First-principles data

Within r2SCAN, Zr2B2C (P63/mmc) is found to have a phonon-limited resistivity at 300 K along the best direction in r2SCAN of 7.72 μΩ cm, a ratio of the highest to the lowest resistivity by direction in r2SCAN of 1.43, a phonon-limited resistivity at 77 K by Ziman's formula in r2SCAN of 0.48 μΩ cm, a rise of the phonon-limited resistivity with temperature at 300 K in r2SCAN of 0.517 % per K, a Drude lifetime of the electrons at 300 K in r2SCAN of 37.0 fs and a plasma energy in r2SCAN of 3.70 eV.
Y₃AlPo₆ (Cmc2₁) was studied in r2SCAN, where its shear modulus equals 18 GPa and its Young's modulus equals 46 GPa.
Within r2SCAN, the (0001) MgWMoN₄ surface (R3m) (remark: may be polar) is found to have a surface energy of 2.25 J/m2.
Within HSE06, on the structure from r2SCAN, Gd₅Sc₃O₁₂ (P-1) is found to have an electronic permittivity of 4.17.
Mg₂CdAs₂ (I4₁/acd) was studied in HSE06, where its computed band gap equals 1.33 eV.
Within linear response in r2SCAN, ScZrTc₃Ru (P6₃mc) (spin-orbit: if heavy) is found to have an electron-phonon coupling λ of 0.61.
Within r2SCAN+U, VBO₄ (P3₁21) is found to have a volume of 11.8 Å³/atom.
Cs₄Cu₆O₅ (P6₃/m) was studied in r2SCAN+U, where its bulk modulus equals 23 GPa.